crystal, space group, functional, formation energy [eV/atom]
Ba1 Mg1 Sr2 Te4, Imma, PBEsol, -1.43